DFT (PBE) run on monoclinic TaW3S8 (tantalum tungsten sulfide) (Cm) (remark: doubtful) finished: average DOS within approximately ±0.4 eV of the Fermi level = 0.228 states/eV per atom
PBE+D3(BJ) run on Al8Te4Se3S (P3m1), on the lattice of Ga8Te4Se3S finished: reciprocal of the direction-averaged inverse hole effective mass = 0.287 m_0
SevenNet-l3i5 (machine-learned potential) run on monoclinic CaV2O6 (calcium metavanadate) (C2/m), +0.5% uniaxial strain along [001] finished: elastic strain energy = 0.059 meV per atom, longitudinal stress in uniaxial tension (+) or compression (−) = 0.251 GPa
DFT (PBE) run on orthorhombic Fe-Pt-Pd-Ni compound FePtPdNi (Pmmm), -3.6% biaxial strain in the (001) plane, other dimensions held finished: average DOS within approximately ±0.2 eV of the Fermi level = 0.846 states/eV per atom, mean carrier speed at the Fermi energy = 3.082 10⁵ m/s, spin polarization around the Fermi energy = -58.66 %, maximum spin magnetic moment on a single atom = 3.072 μB, elastic strain energy = 53.53 meV per atom, average in-plane normal stress (+ tensile, − compressive) = -18.92 GPa
DFT-LDA run on cubic Cr-Ir compound CrIr3 (Pm-3m) finished: net magnetization = 0.26 μB/atom
PBE+D3(BJ) run on orthorhombic InAuS (indium gold sulfide) (Cmme) (remark: doubtful: it relaxed to a cell whose proportions differ from the given one's by over 8%) finished: ΔE_f = -0.02 eV/atom
PET-OMat-S (machine-learned potential) run on monoclinic Ga2In3BN6 (Cm) (remark: without LO-TO splitting) finished: highest phonon wavenumber at q = 0 (without LO–TO splitting) = 957 cm⁻¹
optB88-vdW run on orthorhombic ordered W0.5Mo0.5As0.5P0.5 (Pmm2), +1.5% uniaxial strain along [010] finished: average DOS within approximately ±0.4 eV of the Fermi level = 0.478 states/eV per atom
DFT (PBE) run on orthorhombic Ca3PSb (Pmm2) finished: softest optical mode frequency at q = 0 (negative if unstable) = 62.44 cm⁻¹
HSE06@PBE run on InGa2AlO6 (R3), -3% uniaxial strain along [0001] finished: calculated E_g = 4.42 eV
DFT (PBEsol) run on ZrTi3Si4 (Pmmm) finished: average DOS within approximately ±0.2 eV of the Fermi level = 0.580 states/eV per atom
PET-OMat-S (machine-learned potential) run on hcp cobalt (P63/mmc), +1.6% biaxial strain in the (0001) plane finished: elastic strain energy = 6.136 meV per atom, average in-plane normal stress (+ tensile, − compressive) = 5.579 GPa
DFT (PBEsol) run on LaTe3 (lanthanum tritelluride), two-dimensional structure, on the lattice of ThTe3 finished: softest optical mode frequency at q = 0 (negative if unstable) = -26.35 cm⁻¹
DFT (PBE) run on SiSn (Cm), +2% biaxial strain in the (010) plane finished: average volume per atom = 28.8 Å³ per atom
DFT (PBE) run on TaSe2 (tantalum diselenide), two-dimensional structure, +1% biaxial strain in its plane finished: softest optical mode frequency at q = 0 (negative if unstable) = 121.3 cm⁻¹
r2SCAN meta-GGA run on monoclinic HfSnSi2O8 (Pm), +2% biaxial strain in the (001) plane finished: CBM effective mass = 0.45 m_0
r2SCAN+D3(BJ) run on hexagonal GaBNAs (P-6m2), on the lattice of AlBNAs (remark: without LO-TO splitting) finished: highest phonon wavenumber at q = 0 (without LO–TO splitting) = 973 cm⁻¹
DFT (PBEsol) run on monoclinic Ir-Ag-Cu compound IrAgCu4 (Pm) finished: ΔE_f = 0.11 eV/atom
WC run on TiMoCN (P3m1) finished: average DOS within approximately ±0.2 eV of the Fermi level = 0.877 states/eV per atom, mean carrier speed at the Fermi energy = 2.575 10⁵ m/s
HSE06 hybrid DFT run on monoclinic TiSn3S4Se4 (Cm), +3% uniaxial strain along [100] finished: calculated minimum direct band gap = 0.783 eV
DFT (PBEsol) run on tetragonal Cr-Mn-Ga-Sn compound Cr3MnGaSn (P4mm), on the lattice of Cr3MnGaAl finished: average DOS within approximately ±0.2 eV of the Fermi level = 0.767 states/eV per atom
rVV10 run on hexagonal GeSb4Te7 (P-3m1) (remark: without LO-TO splitting) finished: highest phonon wavenumber at q = 0 (without LO–TO splitting) = 159 cm⁻¹
DFT (PBEsol) run on trigonal AuAlSe2 (gold aluminum selenide) (P3m1) finished: ΔE_f = -0.29 eV/atom
PET-MAD-S 1.6 (machine-learned potential) run on trigonal YLuO3 (yttrium lutetium oxide) (P-3m1), +1% biaxial strain in the (0001) plane finished: elastic strain energy = 2.561 meV per atom, average in-plane normal stress (+ tensile, − compressive) = 3.051 GPa